## Li5Ca2Zr3N7 [R3m]
DFT (PBEsol) results
formation energy: -1.22 eV atom⁻¹

## Al2MgSe4 [R-3m]
HSE06 hybrid DFT results
calculated E_gap: 2.09 eV

## erbium chromite [Pnma]
r²SCAN+U results
maximum altermagnetic spin splitting: 0.12 eV
average altermagnetic spin splitting: 0.021 eV
energy gain of the most stable altermagnetic configuration over the lowest non-altermagnetic one: 2.2 meV per magnetic atom

## AuCl3CsRb3 [Pm-3m]
r²SCAN+rVV10 results
magnetic moment per atom: 0.00 μB per atom

## AlBi2FeO6 [Pc]
r²SCAN+U results
theoretical density: 8.34 g/cm³
signed distance to the hull of all other phases (positive above): 42 meV/atom

## CsO8ScSe2 [P-3m1]
HSE06 hybrid DFT results
magnetic moment per atom: 0.00 μB per atom

## NaBa2BrF4 [P4/mmm]
DFT (PBE) results
theoretical density: 4.02 g/cm³
signed distance to the hull of all other phases (positive above): 139 meV/atom
E_coh: 4.54 eV atom⁻¹

## CoF6PdRb2 [Fm-3m]
r²SCAN+U results
volume per atom: 15.1 A^3/atom

## Li2AuGa [F-43m]
r2SCAN meta-GGA results
formation energy: -0.53 eV atom⁻¹

## alpha-aluminum fluoride [R-3c]
HSE06 hybrid DFT results
calculated minimum direct band gap: 10.52 eV
lab value: band gap = 11.0 eV (approximate value)

## OSn3Zr5 [P6_3/mcm]
r2SCAN meta-GGA results
formation energy: -1.14 eV atom⁻¹

## AlSi7 [I-42m]
DFT (PBE) results
theoretical density: 2.19 g/cm³
signed distance to the hull of all other phases (positive above): 119 meV/atom
E_coh: 4.30 eV atom⁻¹
DOS(EF): 0.40 per eV per atom

## hafnium tungstate [P-3m1]
r²SCANh results
calculated E_gap: 5.12 eV

## AgLi2Sb [F-43m]
r²SCAN+rVV10 results
magnetic moment per atom: 0.00 μB per atom

## F7FePb [C2/m]
r²SCAN+U results
maximum local moment m_max: 4.02 μ_B
magnetization: 0.00 T
ferromagnetic stabilization energy relative to the lowest competing magnetic order: -27 meV per magnetic atom

## F6Mn2Na [Pc]
r²SCAN+U results
theoretical density: 3.47 g/cm³
signed distance to the hull of all other phases (positive above): 34 meV/atom
DOS(EF): 0.13 per eV per atom